Computed values

Formula  Symmetry  Case  Functional  H adsorption energy at an anion site [eV]
Ba2Sr3V3O13  P63/m  (0001) surface, on: anion  r2SCAN+U  -2.78
(001) O11Rb2Sb4 surface  C2/m  on: anion  r2SCAN  -1.40